Within ωB97M-V/C-PCM//B3LYP-D4, the aqueous cleavage of the Ge-Ge bond of Ge(OGeH3)2(GeH3)-GeH3 (a cluster model of germanium under its native oxide) by F⁻ (reactants plus 3 explicit H2O, etchant conc. 1 M, direct non-adduct route) (remark: this method missed its lab check; no saddle was found, so a constrained structure stands in for it; in ωB97M-V/SMD it lies below a neighboring minimum, so is no barrier from that side) is found to have a Gibbs energy of the second transition state relative to the separated reactants (Ge-O forms, 25 °C) of 100.1 kJ/mol. Within CCSD(T)//ωB97X-D3(BJ), SnF4⁻ formation through loss of neutral NH3 in DEA to gaseous SnF4(NH3) (remark: not checked against measurements) is found to have a thermochemical threshold energy at 0 K of -1.16 eV. Within rev-vdW-DF2, the band of the Si-H stretch of SiH2 bonded to two O (the higher in wavenumber of 2 such; one mode per cell) at the reacting site after the step O-H* + O-SiH3* → (O)2SiH2* + H2 (earlier: SiH3(NiPr2) binds at O-H and loses NiPr2 as HNiPr2) on amorphous InGaZnO4 surface carrying 6.9 × 10¹⁴ OH/cm² (supercell cross-section 1.2 nm²) (remark: one small patch, and a learned potential made the glass; the product may have lower forms) is found to have a mean length of the stretching bonds of 1.493 Å. An O atom (bonded to C, and to Si of the surface; accepting an H bond from O) of intact adsorbed acetone on amorphous Si2N2O surface bearing 1.7 NH2, 3.4 OH and 3.4 NH nm⁻² (surface coverage 0.85 nm⁻²) was studied in r²SCAN ΔSCF on r²SCAN+rVV10 geometries (remark: not checked against measurements; one small patch, and a learned potential made the glass; the surface is metastable, as it has a lower form), where its core-level O 1s binding-energy shift (relative to O bonded to C in gaseous acetone) equals -0.91 eV, its initial-state part of the O 1s shift (relative to O bonded to C in gaseous acetone) equals 0.57 eV and its final-state (screening) part of the O 1s shift (relative to O bonded to C in gaseous acetone) equals -1.48 eV. Within r²SCAN+rVV10, a surface Y atom (bonded to 6 O, and to O of the adsorbate; 1.2 Å below the adsorbate-free surface's top heavy atom) beside reacted MoO2Cl2 (split into ClMoO2 (on O and Y) and Cl (on Y)) on surface-hydroxylated bixbyite-structured Y2O3(111) bearing 3.1 bridge-bonded OH per nm² (surface coverage 0.52 nm⁻²) (remark: other products may be lower) is found to have a shortest bond length Y-O of 2.20 Å, a longest bond length Y-O of 2.44 Å and a bond length Y-O (to the adsorbate) of 2.50 Å. An O atom (in H3O2Si; bonded to H and O; accepting an H bond from O, donating an H bond to O) of the adsorbed product of the step O-SiH3* + H2O2 → O-SiH2(OOH)* + H2 (earlier: SiH3(NiPr2) binds at O-H and loses NiPr2 as HNiPr2) on α-cristobalite SiO2(101) with 4.9 single silanols per nm² (coverage 0.61 per nm²) was studied in r²SCAN ΔSCF on r²SCAN+rVV10 geometries (remark: its lab check passed, but had no case like this; the product may have lower forms; less sure, as electrons probably drifted into a level that the hole pulls down), where its core-level O 1s binding energy (from the vacuum level of the adsorbate-free surface, calibrated to one measured line) equals 539.52 eV, its core-level O 1s binding-energy shift (relative to the substrate's own line) equals 1.55 eV and its final-state (screening) part of the O 1s shift (relative to the substrate's own line) equals 0.08 eV. Within HSE06 on r²SCAN geometries, an O atom (bonded to 2 In, 1 Ga and 1 Zn; 3.86 Å from the defect) at interstitial H (charge +1; as a hydroxyl; nearest metals Ga at 2.4 Å, Ga at 2.6 Å, Ga at 2.6 Å, In at 2.6 Å and In at 2.9 Å) in amorphous 3:2:1 indium-gallium-zinc oxide (remark: such values missed their lab check; a learned potential made the glass; the sign means little, as η is near 1) is found to have a quadrupole coupling C_Q of ¹⁷O of 2.61 MHz. As_O in monoclinic ZrO2 [P2_1/c] (net defect charge +5, arsenic displaced on relaxation to a quasi-interstitial position by the empty threefold oxygen site) was studied in DFT-HSE06, where its distance from As to O (the 4th nearest O among the neighbors of As and of its starting site) equals 2.02 Å, its stretching force constant between As and O (the 4th nearest O among the neighbors of As and of its starting site) equals 0.2 eV/Å², its distance from As to Zr (the nearest Zr among the neighbors of As and of its starting site) equals 2.62 Å, its stretching force constant between As and Zr (the nearest Zr among the neighbors of As and of its starting site) equals 12.0 eV/Å², its distance from As to O (the 5th nearest O among the neighbors of As and of its starting site) equals 2.93 Å and its stretching force constant between As and O (the 5th nearest O among the neighbors of As and of its starting site) equals 0.0 eV/Å². Rh on Ga's site in beta-Ga2O3 [C2/m] (on the Ga site with 6 O neighbours at a mean 2.00 Å, net spin 1 μB at charge +1 and 0 μB at charge 0) was studied in DFT-r2SCAN, where its mass-weighted displacement ΔQ between the charge states (+1/0) equals 1.14 amu^½ Å and its largest displacement of an atom between the charge states (+1/0) equals 0.07 Å. The C_i–Al_C center in diamond (C) (charge -2, Cs symmetry, local vibrational mode: the highest of 5 found about its light atoms, mainly a stretch of C-C) was studied in HSE06 at r²SCAN's lattice (remark: the defect has a further local mode, which wasn't calculated), where its harmonic wavenumber equals 1860 cm-1. The reaction Si-O + HF → Si-F + H-O of one molecule with one Si-O bond in Y2Si2O7 in the amorphous state (one scissile bond (1.58 Å, chosen for a low TS), attacked Si center bound to 4 O, leaving-group O to 1 Si and 2 Y at 99° and 158° to the scissile bond) was studied in PBE0-D3(BJ) on r²SCAN+rVV10 geometries (remark: a learned potential made the glass), where its theoretical gap of the cell at Γ (before the molecule comes) equals 6.63 eV. the reaction Ir(EtCp)(CO)2* → Ir(CO)2* + (EtCp)* on Ir(111) precovered with 5.6 CO per nm² (cell cross-section 1.61 nm^2) was studied in rev-vdW-DF2, where its Ir-C distance in the transition state (breaking bond) equals 2.54 Å, its magnitude of the transition state's imaginary frequency (rigid slab) equals 205 cm-1, its net Bader charge on the adsorbate in the transition state equals 0.10 e and its zero-point correction to the forward barrier equals -0.08 eV. The bound I–vacancy pair, with the vacancy on the Si site, in CoSi [P2_13] was studied in DFT-r2SCAN (remark: not checked against measurements; the small cell strains the interstitial, raising its energy), where its log10 of the vacancies per host atom needed to trap half of the I (100 °C) equals -116.1, its log10 of the vacancies per host atom needed to trap half of the I (400 °C) equals -64.2 and its log10 of the vacancies per host atom needed to trap half of the I (800 °C) equals -40.1. an extra Ir atom in OSG (SiCOH) with a CH3:Si ratio of 1:3 (in charge state +1, mean value across supercells) was studied in DFT-r2SCAN (remark: the glass is a bond-switching model; a saddle is unconfirmed; an electronic state is unsure), where its Bader charge of Ir (at the transition state of migration) equals 0.59 e, its net spin moment (at the transition state of migration) equals 0.7 μB, its distance from Ir to its nearest atom (at the transition state of migration) equals 1.52 Å and its strain energy of the glass (at the transition state of migration) equals 7.67 eV. a near-interface O vacancy in polar-face SiO2/4H-SiC interface model 3 (0.6 Å into the amorphous SiO2 from interface 2, the C face, (000-1), of 4H-SiC against SiO2, at a site bonded to 1 C + 1 Si) was studied in DFT-HSE06 (remark: one site in one model; one charge is only metastable; not converged with the cell's size; this method missed its lab check), where its vertical level above valence band of 4H-SiC (charge +2 to +1) equals 0.10 eV, its relaxation energy after the vertical transition (charge +2 to +1) equals 0.40 eV and its mass-weighted displacement ΔQ between the charge states (+2/+1) equals 1.0 amu^½ Å. Ca on Ga's site next to interstitial F in wurtzite GaN [P63mc] (charge -1, spin 1/2, about C1 symmetry, nucleus: N with 4 Ga at 1.94 to 1.96 Å, 2.72 Å from the atom with the most spin) was studied in PBEsol on HSE06 geometries (remark: the sign means little, as η is near 1), where its quadrupole coupling eQVzz/h of ¹⁴N equals -0.26 MHz. Within RPBE//rev-vdW-DF2, Al(N(CH3)2)2(ads) + CuI(ads) → Al(N(CH3)2)2I(ads) + Cu(ads) on θ-CuAl2(101) with mixed Al/Cu termination (remark: this method puts whole depositions too far uphill) is found to have a reaction energy (each species adsorbed separately) of -0.29 eV. Within DFT-HSE06, Pd_Ga in zinc-blende GaP [F-43m] (charge 0, spin 3/2, about Td symmetry, nucleus: Ga with 4 P at 2.36 Å, 5.45 Å from the atom with the most spin, mean of 6 alike) (remark: the ground state is unsure; the isotropic part lacks core polarization) is found to have a principal ⁶⁹Ga hyperfine value (smallest in size) of 0.28 MHz, a principal ⁶⁹Ga hyperfine value (middle in size) of 0.31 MHz and a principal ⁶⁹Ga hyperfine value (largest in size) of 0.60 MHz. Within DFT-r2SCAN, vacancy-mediated migration of K in RuAl [Pm-3m] (substitutional on the Al site, paired with V_Al) (remark: a structure wasn't relaxed in its final electronic state) is found to have a Bader charge of K (at the transition state) of 0.46 e, a magnetic moment of K (at the transition state) of 0 μB, a relaxation volume (at the transition state) of 14.4 Å³, a shortest K-Ru distance (at the transition state) of 2.44 Å and a shortest K-Al distance (at the transition state) of 3.02 Å. Within LAK ΔSCF on r²SCAN geometries, an In atom (neighbours O at 2.12, 2.19, 2.21, 2.22 and 2.41 Å; H at 1.85 Å; nearest metal In at 3.03 Å; 1.85 Å from the defect) at an O vacancy holding one H (charge -1; as H on metal; the missing O was bonded to 3 In and 1 Ga; nearest metals In at 2.1 Å, In at 2.2 Å, Ga at 2.5 Å, In at 2.7 Å and In at 3.6 Å) in non-crystalline In-Ga oxide of metal composition In:Ga = 3:1 (remark: not checked against measurements; a learned potential made the glass; it may ionize in a larger cell; metals trap two of the electrons, and in HSE06 such forms are almost never as stable as charge +1; without the cell's charged background, about 0.2 eV higher per unit of positive charge) is found to have a core-level In 3d binding-energy shift (relative to its element's mean in the defect-free film) of 0.26 eV. An O atom (neighbours Ga at 1.82 Å (which has 4 O), Ga at 1.87 Å (4 O), Ga at 1.99 Å (5 O)) in amorphous In-Ga-Zn oxide (In:Ga:Zn = 1:4:1) (defect-free, quenched sample 1, 1 eV broadening, energy scale calibrated to ZnO's measured peak) was studied in r²SCAN with a full core hole (remark: not checked against measurements; a learned potential made the glass), where its peak cross-section of the O K-edge absorption (1st of 2 peaks) equals 1.01 Mb and its peak cross-section of the O K-edge absorption (2nd of 2 peaks) equals 1.11 Mb. Within DD-RSH-CAM, Co_Cd in ordered Mg0.75Cd0.25Te [P-43m] (ordered alloy) is found to have a distance from the Co atom to its nearest neighbour, Te (charge 0) of 2.73 Å and a displacement of the Co atom from the lattice site (charge 0) of 0.01 Å. Within rev-vdW-DF2, Si2H6 on the unpassivated, Ti-terminated (111) surface of TiN (coverage 1.08 per nm², reacted: split into Si2H3 (on Ti) and 3 × H (on Ti), 3 Si-H bonds opened) (remark: the same calculation in r2SCAN+rVV10 missed its lab check; other products may be lower) is found to have a reactive adsorption energy from the gas (negative if exothermic) of -7.36 eV. Within r²SCAN ΔSCF on r²SCAN+rVV10 geometries, a surface Zn atom (bonded to 3 O, and to F of the adsorbate; 1.5 Å below the adsorbate-free surface's top heavy atom) beside intact adsorbed BF3 on hydroxylated wurtzite ZnO(0001), with 5.6 bridging OH per nm² (coverage 0.92 per nm²) (remark: its lab check passed, but had no case like this; the slab has an unscreened polarization field; the slab's own field lowers the top's lines by roughly 0.2 eV against the substrate's; a bond of the surface opens) is found to have a core-level Zn 2p3/2 binding-energy shift (relative to the substrate's own line) of 0.38 eV and an initial-state part of the Zn 2p3/2 shift (relative to the substrate's own line) of 0.12 eV. Br_S-doped wurtzite CdS (P63mc, 6.25% of S sites, 1.2×10²¹ cm⁻³) (periodic impurity array (q = 0), undoped r2SCAN+rVV10 latt. params., w/o SOC) was studied in HSE06 on r²SCAN geometries (remark: not checked against measurements), where its Fermi level above the conduction band edge (undoped host with as many electrons in jellium) equals 1.424 eV. H in an interstitial position neighboring vanadium replacing Si in 4H-SiC (4H polytype, charge -1, spin 1/2, on the hexagonal site of Si, about Cs symmetry, nucleus: Si with 4 C at 1.84 to 1.89 Å, 3.13 Å from the atom with the most spin, mean of 2 alike) was studied in DD-PBE0 on HSE06 geometries (remark: a mean over unlike nuclei or directions), where its net spin on the atom (in its Voronoi cell) equals 0.007 electrons. F interstitial migration in Ta5N6 [P6_3/mcm] was studied in PBEsol on rescaled r²SCAN geometries (remark: not checked against measurements; the real crystal is probably full of vacancies, unlike this ideal one), where its migration barrier for diffusion along [001] (without zero-point energy) equals 2.39 eV and its migration barrier for diffusion along [001] (with zero-point energy from r2SCAN) equals 2.42 eV. Within DFT-HSE06, V_Si near the interface of ZrO2 over SiO2 on Si(001) (Si region, 1.7 Å from its upper (001) boundary with SiO2 (interface no. 1), 4 Si in the site's first coordination shell) (remark: one site in one model; one charge is only metastable; a nearby site is lower; a lower state of another sort isn't counted; includes a wider rearrangement of the stack; not converged with the cell's size; this method missed its lab check) is found to have a transition level above valence band of Si (-1/-2) of 1.18 eV, a transition level below conduction band of Si (-1/-2) of -0.05 eV, a transition level above valence band of amorphous SiO2 (-1/-2) of 5.14 eV, a transition level below conduction band of amorphous SiO2 (-1/-2) of 2.33 eV, a transition level above valence band of amorphous ZrO2 (-1/-2) of 4.27 eV and a transition level below conduction band of amorphous ZrO2 (-1/-2) of 0.79 eV. Within r²SCAN on HSE06 geometries, Cd_Al in alpha-Al2O3 [R-3c] (charge 0, spin 1/2, about C1 symmetry, nucleus: O with 3 Al at 1.82 to 1.95 Å and 1 Cd at 2.23 Å, 2.67 Å from the atom with the most spin) is found to have a net spin on the atom (in its Voronoi cell) of 0.055 electrons. Within DFT-r2SCAN, Mg+Nb co-substituted ZrO2 with the tetragonal P42/nmc structure (cation-site fractions: 6.25% Mg, 12.5% Nb) (no applied stress, one SQS realization with cell contents Zr26Nb4Mg2O64) (remark: not checked against measurements) is found to have a theoretical band gap (counting any defect levels) of 3.45 eV. hydrolysis of Si(OSiH3)2(OH)–OH (a cluster mimicking SiO2) at the Si–O bond promoted by H3PO4(aq) (3 additional explicit waters, etchant concentration 1 mol/L, associative mechanism, alternative to the lowest-energy path located) was studied in ωB97M-V/SMD//B3LYP-D4 (remark: this method missed its lab check), where its Gibbs energy barrier at 25 °C (largest rise from the reactants or any minimum reached first) equals 81.8 kJ/mol. the reaction [CH3][N]1[SiH]2[N]([CH3])[C]12[CH3]* → cyclo[C(CH3)N(CH3)SiHN(CH3)]* on Ni(111) was studied in harmonic transition-state theory on r²SCAN+rVV10//rev-vdW-DF2 (remark: the same calculation in rev-vdW-DF2 missed its lab check on barriers; it probably has a faster way to split; further bonds break past the saddle), where its log10 of the forward rate constant in s⁻¹ (200 °C) equals 4.1, its log10 of the forward rate constant in s⁻¹ (300 °C) equals 5.3, its log10 of the forward rate constant in s⁻¹ (400 °C) equals 6.1 and its log10 of the reaction probability per collision from the gas (300 °C) equals 0.0.